Simulation summary

1. tetragonal MgZnSe2 (magnesium zinc selenide) (P-4m2, #115), Li_Zn center, an ordered alloy: DD-RSH-CAM distance from the Li atom to its nearest neighbour, Se (charge +1) 2.37 Å, displacement of the Li atom from the lattice site (charge +1) 0.57 Å, distance from the Li atom to its nearest neighbour, Se (charge -1) 2.49 Å, displacement of the Li atom from the lattice site (charge -1) 0.01 Å